Calculated properties

W3Mo5 (Pmm2, No. 25), Cr atom occupying a Mo lattice site (CrMo) (site 4 of 5), 5% Cr-doped
functional: GGA-PBEsol
near-Fermi-level density of states (DOS, window half-width ≈ 0.4 eV): 0.598 states/eV per atom

CsPbTlBr6 (P312, No. 149), (11-20) surface, 7.5 Å thick film
functional: GGA-PBEsol
calculated smallest direct gap: 1.885 eV

Sc2RuIr, (110) film, about 9 Å thick, with Pt for the outermost Ir
functional: r²SCAN
near-Fermi-level density of states (DOS, window half-width ≈ 0.2 eV): 0.632 states/eV per atom

lanthanum disilicate (C2/m, No. 12), (110) surface, 17.0 Å thick film
functional: SevenNet-l3i5+D3(BJ) (machine-learned potential)
specific surface energy: 1.0 J m-2

Bi2S2Te (R-3m, No. 166), atomically thin sheet, 3 monolayers
functional: rVV10
calculated smallest direct gap: 0.959 eV

lithium niobite (LiNbO2), Co atom occupying a Li lattice site (CoLi), 1 of 8 replaced
functional: HSE06+SOC
calculated widest band gap in the vicinity of the Fermi level: 1.867 eV
calculated E_LUMO − E_HOMO: 1.867 eV
total magnetization of the cell: 1.997 μ_B
max. atomic spin moment m_s: 1.922 μ_B
maximum absolute local orbital moment: 0.140 μ_B

Sr2Rh, film, in (111) orientation,, approximately 8 Å thick, with Na on the outermost Sr sites
functional: HSE
calculated smallest direct gap: 0.650 eV

Rb2LiCrBr6 (P-3m1, No. 164)
functional: r²SCAN+rVV10
calculated widest band gap in the vicinity of the Fermi level: 2.082 eV
calculated E_LUMO − E_HOMO: 2.082 eV

Pb3S2Br2, (001) film, about 8 Å thick (on the ordered crystal's own axes), with I for the outermost Br
functional: optB86b-vdW
calculated smallest direct gap: 1.718 eV

molybdenum trioxide (P1, No. 1), neutral missing Mo atom (VMo) (site 3 of 4), 32-site supercell
functional: GGA-PBEsol
remark: doubtful
total magnetization of the cell: 4 μ_B
max. atomic spin moment m_s: 1.214 μ_B

Cd8Zn2SeS7Te2 (C2, No. 5)
functional: SevenNet-0 (machine-learned potential)
speed of sound (shear waves, polycrystal): 1.683 km/s
θ_D^el: 188.3 K

AgAuSn (F-43m, No. 216)
functional: GGA-PBEsol
near-Fermi-level density of states (DOS, window half-width ≈ 0.2 eV): 0.369 states/eV per atom
mean carrier speed at the Fermi energy: 11.12 10⁵ m/s
shear modulus (VRH average): 6.79 GPa
isotropic Young's modulus in the Voigt–Reuss–Hill (VRH) scheme: 19.87 GPa
C11: 95.30 GPa
C12: 87.27 GPa

KRhTe2 (P-3m1), Ir substituting for Rh, 1 in 9
functional: MACE-MPA-0 (machine-learned potential)
ΔE_sub: 0.4 eV

Cs2ReFBr5 (I4mm, No. 107), (100) surface, 11.2 Å thick film
functional: r²SCAN
remark: not the ground state
specific surface energy: 0.1 J m-2

CaSc4NiO8 (R3m, No. 160), F atom occupying an O lattice site (FO) (next to 1 Ni and 3 Sc), 1 of 16 replaced
functional: r²SCAN+rVV10
total magnetization of the cell: 3 μ_B
max. atomic spin moment m_s: 1.663 μ_B

Ba2ThAg2Se5 (C2/m, No. 12), (010) surface, 6.5 Å thick film
functional: r²SCAN
ionization energy: 4.4 eV